{"formula": "NbNi6Te2", "sg": "I4mm, tetragonal", "case": "compare: mixture", "xc": "GGA-PBEsol", "V_0 (PBEsol) [A^3/atom]": 14.49, "formation energy calculated with the PBEsol functional [eV/atom]": -0.233}
{"formula": "HgSn3SbAs", "sg": "P2_1/m, monoclinic", "xc": "r2SCAN+rVV10", "density [g/cm^3]": 7.90, "E_hull (compound itself excluded from the hull) [meV atom⁻¹]": 69, "cohesive energy of the solid [eV/atom]": 2.80, "total DOS at the Fermi energy [per eV per atom]": 0.40}
{"formula": "In24VSi11S36", "sg": "P1, triclinic", "xc": "r2SCAN+rVV10", "formation energy per atom [eV/atom]": -0.6}
{"formula": "Cu2InGaTe4 (101) surface", "sg": "I-4, tetragonal", "xc": "r²SCAN", "E_surf [J/m^2]": 0.4}
{"formula": "CdC4HO4N3·2H2O", "sg": "P2_1/c, monoclinic", "xc": "r2SCAN+rVV10", "formation energy per atom [eV/atom]": -0.8}
{"formula": "ScSiO", "sg": "P4/nmm, tetragonal", "xc": "r²SCAN", "shear modulus [GPa]": 61, "Young's modulus E [GPa]": 156}
{"formula": "InHf6N3", "sg": "P2_1/m, monoclinic", "xc": "GGA-PBEsol", "K_0 [GPa]": 166}
{"formula": "TiTaSbO6", "sg": "P-1, triclinic", "xc": "r2SCAN+U", "formation energy per atom [eV/atom]": -2.8}